First-principles data

compound	system	functional	remark	log10(k_d/s⁻¹) for desorption at 200 °C	log10(k_d/s⁻¹) for desorption at 300 °C	log10(k_d/s⁻¹) for desorption at 400 °C
CO2 on Si/Ti-terminated Ti5Si3(0001)	-	detailed balance with unit sticking on rev-vdW-DF2	this method missed its lab check on binding energies; the program warned about an electronic state	-7.4	-3.3	-0.4
CH3CH2CH2CH3 adsorbed on Al/Cu-terminated θ-CuAl2(101)	-	detailed balance with unit sticking on rev-vdW-DF2	this method missed its lab check on binding energies	12.1	12.6	12.9
Ni(dmap)2 adsorbed on Ni/Si-terminated NiSi(010) (axes b < a < c)	dmap: 1-dimethylamino-2-propoxide	detailed balance with unit sticking on RPBE//rev-vdW-DF2	the same calculation in rev-vdW-DF2 missed its lab check on binding energies; some starts fell apart, so it may be short-lived; may include a sideways shift of the top layer, which this method favours	1.4	4.2	6.1
Al(C2H5)2F surface species on a Ni2Al3(10-11) slab with aluminum termination	-	detailed balance with unit sticking on rev-vdW-DF2	this method missed its lab check on binding energies	-1.8	1.6	4.0
NH3* on ScSi(010) (Sc/Si termination, cell with c < a < b)	-	detailed balance with unit sticking on r²SCAN+rVV10//rev-vdW-DF2	the same calculation in rev-vdW-DF2 missed its lab check on binding energies	3.9	5.7	6.9
Ni(CH2CHCH2)2 surface species on a NiAl(100) slab with aluminum termination	-	detailed balance with unit sticking on rev-vdW-DF2	this method missed its lab check on binding energies	-20.7	-13.8	-9.0
SiH2Br2 surface species on a Mo5Si3(110) slab with silicon termination	-	detailed balance with unit sticking on RPBE//rev-vdW-DF2	the same calculation in rev-vdW-DF2 missed its lab check on binding energies	12.0	12.8	13.3
IrF5 on Ir(100)	-	detailed balance with unit sticking on RPBE//rev-vdW-DF2	the same calculation in rev-vdW-DF2 missed its lab check on binding energies	-9.7	-4.8	-1.4
AlCl3 adsorbed on Ni(111)	-	detailed balance with unit sticking on optB88-vdW//rev-vdW-DF2	the same calculation in rev-vdW-DF2 missed its lab check on binding energies; some starts fell apart, so it may be short-lived	-2.8	0.4	2.7
AlH2(N(CH3)2)/RuAl(110) (Al/Ru termination)	-	detailed balance with unit sticking on optB88-vdW//rev-vdW-DF2	the same calculation in rev-vdW-DF2 missed its lab check on binding energies	-22.0	-15.3	-10.7